Computed values

compound & case & functional & remark & minimum interatomic distance between H of the adsorbed molecule and Cl of the substrate surface [Å] & adsorbate net charge from Bader analysis [e] \\
\hline
β-Si3N4(0001) with Cl and NH coverages of 6.0 and 6.0 nm⁻² & bis(ethylcyclopentadienyl)ruthenium adsorbed, 1.50 nm² cell & r2SCAN+rVV10 & - & 2.80 & 0.00 \\
chlorinated monoclinic HfO2(-111) surface with 2.3 terminal and 6.9 bridging Cl atoms per nm² & tetrakis(dimethylamido)hafnium adsorbed, 1.31 nm² cell & r2SCAN+rVV10 & includes the strain of a crowded layer & 2.72 & 0.04 \\
OH-terminated amorphous SiO2 (4.1 OH nm⁻²) & H2 adsorbed on a full inhibitor layer of dichlorodimethylsilane (bound by SiMe2Cl2 + H* → SiC2H6Cl* + HCl; 2.8 per nm²), 1.45 nm² cell & r2SCAN+rVV10 & one patch of a glass that a learned potential made; the slab has a lower form & 3.00 & 0.00 \\